Simulation summary

Calculations on CaF2-type nickel disilicide with optB88-vdW yield an electronic DOS in a window of about ±0.4 eV centered on the Fermi energy of 0.280 states/eV per atom.
Calculations on InGaAlAs3 in No. 8 with GGA-PBE yield a min. optical phonon freq. at Γ (imag. as negative) of 61.15 cm-1.